A ruthenium atom occupying a cobalt lattice site (12-fold site) in Co2Al5 (P63/mmc) (1 out of 8) was studied in r2SCAN meta-GGA, where its electronic DOS in a window of about ±0.4 eV centered on the Fermi energy equals 0.334 states/eV per atom.

A carbon atom occupying a nitrogen lattice site (site 3 of 3) in HfTa5N6 (P-3m1) (1 out of 24) was studied in HISS (remark: doubtful: the cell isn't fully relaxed), where its electronic DOS in a window of about ±0.4 eV centered on the Fermi energy equals 0.232 states/eV per atom.

Within DFT (PBEsol), a zirconium atom occupying an yttrium lattice site (site 2 of 2) in Y3Zn2Ga4 (C2/m) (1 out of 9) is found to have a substitution energy E_sub of 0.37 eV.

Within DFT (PBEsol), a (11-20)-oriented surface of In5P4As (R-3m) (t_film = 7.7 Å) is found to have a specific surface energy of 0.68 J/m2.

An arsenic atom occupying a sulfur lattice site (site 2 of 4) in MgZn3S2Se2 (P3m1) (1 out of 12) was studied in HSE06 hybrid DFT (remark: doubtful: the run may have ended in a false, metastable or unconverged electronic or spin state), where its calculated width of the largest electronic gap close to E_F equals 2.306 eV.

Within DFT-LDA, a neutral Hf-on-Zr antisite in Hf2ZrAl (P4/mmm) (32-atom cell, from the pure elements) (remark: doubtful: it includes the strain energy of another functional's geometry) is found to have a defect formation energy of 0.10 eV.

Within PET-OMat-S+D3(BJ) (machine-learned potential), a neutral vacant magnesium site in isokite (CaMgPO4F) (supercell size: 48 atoms, reference: pure elements) is found to have a defect formation energy of 9.70 eV.

Within DFT (PBEsol), a (001)-oriented surface of V11Fe (Immm) (t_film = 6.2 Å) is found to have an electronic DOS in a window of about ±0.2 eV centered on the Fermi energy of 1.554 states/eV per atom.

Within DFT (PBEsol), a (001)-oriented surface of Ni8Ga2Sb (C2/m) (t_film = 16.4 Å) is found to have a work function φ of 4.62 eV.

HfNbTi2C4 (Cm) was studied in SevenNet-0 (machine-learned potential), where its volume per atom equals 11.1 Å³ per atom.

Au2Ag3 (C2/m) was studied in MACE-MPA-0 (machine-learned potential), where its E_f equals -0.05 eV/atom.

Within HSE06 hybrid DFT, a neutral native mercury interstitial in YbHg (Pm-3m) (32-site supercell) (remark: doubtful) is found to have an electronic DOS in a window of about ±0.4 eV centered on the Fermi energy of 0.422 states/eV per atom.

Within DFT (PBEsol), BaAuNiF6 (C2) is found to have a max. atomic spin moment m_s of 1.550 μ_B.

Within MACE-MPA-0 (machine-learned potential), Fe2RhAu5Al4 (I4/mmm) is found to have an E_f of -0.27 eV/atom.

A (11-20)-oriented surface of Ga4NP2Sb (P3m1) (t_film = 5.7 Å) was studied in r2SCAN meta-GGA, where its mean nearest-neighbour distance equals 2.205 Å, its film thickness measured between the outermost atomic centers equals 4.955 Å and its shortest interatomic distance equals 1.852 Å.

Within r2SCAN meta-GGA, a sulfur atom occupying an oxygen lattice site (next to 6 Ba) in Ba3NiO4 (R-3c) (1 out of 16) is found to have a lattice parameter a of 7.977 Å, a c-axis length of 16.74 Å, an average nearest-neighbor distance at the 6-coordinate dopant site of 2.968 Å and a lattice volume change on a per-atom basis of 4.284 %.

Within BLYP, NbFe (Pm-3m) is found to have an electronic DOS in a window of about ±0.4 eV centered on the Fermi energy of 0.995 states/eV per atom, a DOS spin polarization near E_F of 49.29 % and a max. atomic spin moment m_s of 1.269 μ_B.

Neutral interstitial hydrogen in Pd12In3Sb (P4/mmm) (supercell size: 32 atoms, reference: pure elements) was studied in HSE06 hybrid DFT (remark: doubtful: it includes the strain energy of another functional's geometry), where its defect formation energy equals -0.48 eV.

Within r2SCAN meta-GGA, a (001)-oriented film of RaCrS2 (about 9 Å thick, orientation given in the ordered crystal's axes, with tellurium in place of the outermost sulfur) is found to have an electronic DOS in a window of about ±0.2 eV centered on the Fermi energy of 0.156 states/eV per atom, a DOS spin polarization near E_F of 100 % and a max. atomic spin moment m_s of 3.545 μ_B.

Within HSE06 hybrid DFT, Cd4Hg2Se5Te (Cm) is found to have an E_f of -0.58 eV/atom.

A neutral Sb vacancy in Sc2AsSb (P63/mmc) (32-atom cell, from the pure elements) was studied in HSE06 hybrid DFT (remark: doubtful: it includes the strain energy of another functional's geometry), where its defect formation energy equals 3.14 eV.

Within r2SCAN meta-GGA, a neutral native hydrogen interstitial in CsKSiH6 (F-43m) (supercell size: 72 atoms, reference: pure elements) is found to have a defect formation energy of 1.27 eV.

Nb4TaIr11 (Amm2) (close dopant pair) was studied in mBEEF (remark: doubtful: it includes the strain energy of another functional's geometry), where its pair interaction energy (negative = attractive) equals 0.345 eV.

Within HSE06+D3, HfZrTiS3Se3 (R3) is found to have a median photon energy hν for optical transitions of 4.033 eV and an alloy formation enthalpy from the R3 parent compounds Zr2TiS3Se3 and Hf2TiS3Se3 of 0.278 meV per atom.